Simulation summary

Formula  Space group  Method  Cell volume per atom [Å³ per atom]
Sc2NiAl  Pmm2  PBEsol  17.3
LaPdAs  P63/mmc  SevenNet-l3i5 (machine-learned potential)  22.7